Simulation summary

MnF₅ (space group Pnma, orthorhombic) by r2SCAN+U+rVV10 → formation energy from the elements -1.96 eV/atom
NaSbF₄ (space group P2₁/c, monoclinic) by r2SCAN+rVV10 → in-plane electron effective mass 0.99 mₑ, electron DOS effective mass 2.2 mₑ, effective density of states for electrons at T = 300 K 8.2e+19 cm⁻³, energy separation between the two lowest conduction bands 0.31 eV, effective mass of a hole (m*h) 2.9 mₑ, intralayer hole effective mass 3.5 mₑ